Within r²SCAN, interstitial O at the asymmetric 52.2° grain boundary (3 -4 0)/(2 -11 10) (Σ75) in bcc W (site ranked 106 of 117 from the most stable by a learned potential, 0.66 solute atoms per nm²) (remark: it moved off that site as it relaxed) is found to have a shortest O-W distance of 2.06 Å, a Bader charge of the O solute of -1.28 e and a Voronoi volume of the O solute of 11.5 Å³.